Computed values

| formula | system | theory | remark | net Bader charge of the oxygen atom in the ground state [e] | final-state partial charge on O from Bader analysis, including the charge of the core hole [e] |
|---|---|---|---|---|---|
| clean m-HfO2(-111) | surface O atom (bonded to 2 Hf, and to C of the adsorbate; 0.1 Å above the adsorbate-free surface's top heavy atom) beside intact adsorbed hexafluorobutadiene, adsorbed at a surface density of 0.76 × 10¹⁴ per cm² | r2SCAN on r2SCAN+rVV10 geometries | at best metastable, as a reacted form is lower | -1.29 | -0.76 |